Calculated properties

We ran rev-vdW-DF2 on SiH3Cl adsorbed on Si-terminated C54-TiSi2(111) precovered with 3.9 (Cp) per nm² (A = 1.82 nm²) (remark: this method missed its lab check on clean surfaces; the layer has a lower arrangement that the search missed) and found that its adsorption energy (negative values indicate binding) is -0.39 eV.